Calculated properties

When the (110) surface of manganese sulfide (MnS) (space group #225) (5.1 Å film) is calculated with DFT (PBEsol) (remark: doubtful: it includes the strain energy of another functional's geometry), the surface energy is 1.00 J/m².

We ran DFT (PBEsol) on substitutional lead on the indium site (Pb_In) (site 1 of 2) in scandium indium gallium nitride (Sc3In2GaN6) (space group #156) (1 in 6) and found that its lattice constant a is 3.200 Å, its lattice constant c is 15.59 Å, its mean distance from the doped site to its 6 nearest neighbours is 2.405 Å and its change in volume per atom is 1.515 %.

When Ge2 Si21 Sn1 (space group #35) is calculated with DFT (PBE), the energy of mixing from GeSi7 and SnSi7 in the Cmm2 structure is 2.403 meV/atom.

We ran PBEsol+D3(BJ) on neutral interstitial oxygen (O_i) in magnesium oxide (MgO) (54-atom cell, Mg-rich) (remark: doubtful: it includes the strain energy of another functional's geometry) and found that its formation energy is 8.48 eV.

We ran DFT-LDA on a sheet of CdSn3O4 (space group Amm2) (2 layers) and found that its cleavage energy is 0.63 J/m².

When the (110) surface of CoFe (space group Pm-3m) (9.9 Å film) is calculated with r2SCAN meta-GGA (remark: doubtful: it includes the strain energy of another functional's geometry), the surface energy is 2.65 J/m².

When the (110) surface of 3C-SiC (space group F-43m) (13.9 Å film, hydrogen-capped) is calculated with r2SCAN meta-GGA, the ionization energy is 5.29 eV.

We ran HSE06@PBE on the (010) surface of InGa2P3 (space group Imm2) (17.7 Å film) and found that its theoretical smallest direct gap is 2.161 eV.

When orthorhombic TiNiSi (space group Pnma) is calculated with DFT (PBE), the formation energy is -0.85 eV per atom.

We ran MACE-MPA-0 (machine-learned potential) on the (001) surface of lutetium niobium oxide (LuNbO4) (space group #4) (10.7 Å film) and found that its surface energy is 1.98 J/m².

We ran HSE06@PBE on the (010) surface of PbSO3 (space group P21/m) (8.0 Å film) and found that its theoretical smallest direct gap is 3.755 eV.

We ran DFT (PBEsol) on the (11-20) surface of CoAl intermetallic (space group #166) (6.8 Å film) and found that its work function is 4.22 eV.

We ran PBE+D3(BJ) on Al4B4P5N3 (space group Imm2) and found that its density is 2.579 g/cm³, its mean distance to the nearest neighbour is 1.782 Å, its lattice constant a is 3.068 Å, its lattice constant b is 29.21 Å, its lattice constant c is 5.001 Å and its mean distance from N to its nearest neighbour is 1.460 Å.

When a Cd2 I1 P1(11-20) slab (space group #160) (6.5 Å film) is calculated with HSE06@PBE, the ionization energy is 5.88 eV.

We ran PBE+D3(BJ) on the neutral titanium vacancy (V_Ti) in beta-TiCl3 (space group #193) (24-atom cell, Ti-rich) and found that its formation energy is 2.46 eV.

We ran DFT (PBE) on Sc2BiO4Br (space group P4/mmm) and found that its formation energy is -2.47 eV per atom.

When a Fe1 S1 Te1(010) slab (space group #31) (19.4 Å film) is calculated with r2SCAN meta-GGA (remark: doubtful), the work function is 5.11 eV.

When a Cd2 S1 Se1(11-20) slab (space group #166) (5.9 Å film) is calculated with DFT (PBE) (remark: doubtful), the density of states within about 0.2 eV of the Fermi level is 0.391 states/eV per atom.

We ran DFT (PBEsol) on seifertite (SiO2) and found that its hole mass (harmonic mean over directions) is 1.011 m_e.

When substitutional silicon on the nitrogen site (Si_N) (next to 4 In, 1 Sc and 1 Y) in yttrium scandium indium nitride (YScInN3) (space group #107) (1 in 15) is calculated with r2SCAN meta-GGA, the net spin moment of the cell is 1 μB and the largest spin moment on one atom is 0.275 μB.

When a thin film exposing the (111) face of rubidium sulfide (Rb2S) (about 9 Å thick, with Na for the outermost Rb) is calculated with PBEsol+SOC, the ionization energy is 4.15 eV.

When Ag5CuSn2 (space group Pm) is calculated with r2SCAN meta-GGA, the density of states within about 0.4 eV of the Fermi level is 0.256 states/eV per atom.

We ran DFT (PBE) on a Ge1 O4 Si1(001) slab (space group #4) (21.4 Å film) and found that its theoretical band gap is 2.58 eV.

We ran DFT (PBEsol) on neutral antisite selenium on the tellurium sublattice (Se_Te) (6-fold site) in Sb4 Se3 Te3 (space group #2) (30-atom cell, from the pure elements) and found that its formation energy is -0.33 eV.